First-principles data

When Ti2PtAg (P4/mmm, #123) is calculated with HSE06 (remark: doubtful: it includes the strain energy of another functional's geometry), the formation energy is -0.35 eV per atom.

We ran rVV10 on TlPbFCl2 (P21/m, #11) and found that its volume is 26.8 Å³ per atom.

We ran r2SCAN+SOC on VPdAl2 (P4/mmm, #123) and found that its volume is 14.2 Å³ per atom.

When Ti2CuSn (P4/mmm, #123) is calculated with HSE12s, the elastic Debye temperature is 363.1 K.

When HfTiNb8 (Cmmm, #65) is calculated with LDA (remark: doubtful: it includes the strain energy of another functional's geometry), the energy of mixing from TiNb4 and HfNb4 in the Fmmm structure is -0.983 meV/atom.

When chalcopyrite ZnSnP2 ((100) biaxial strain, ε_∥ = +2.4%, ε_⊥ = 0) is calculated with r2SCAN, the energy relative to the unstrained cell is 12.86 meV/atom and the mean in-plane stress, positive in tension is 3.599 GPa.

We ran PBEsol+D3(BJ) on SbPO2F6 (P-1, #2) (remark: doubtful) and found that its hole mass (harmonic mean over directions) is 8.885 m_e.

We ran HSE06 on Rh2Cu3 (R-3m, #166) ((0001) plane strained biaxially by +1%) and found that its volume is 12.9 Å³ per atom.